First-principles data

NaScTe2 [R-3m]
functional: r²SCAN+rVV10
formation energy: -1.41 eV per atom